[DFT-r2SCAN] Cr3WSi8 (C222): mean distance from W to its 10 nearest neighbours = 2.564 Å